oxygen vacancy complexed with nitrogen in the vicinity of the interface of amorphous Al2O3 with bixbyite-type In2O3(001), 2.4 Å from interface 1, on the bixbyite In2O3 side
functional: TASK
remark: one site in one model; the defect moves or rebonds away from this site; includes a wider rearrangement of the stack; an unsure charge correction; the same calculation in HSE06 missed its lab check
charge-transition level (+4/0) above the valence band edge of bixbyite In2O3: 0.84 eV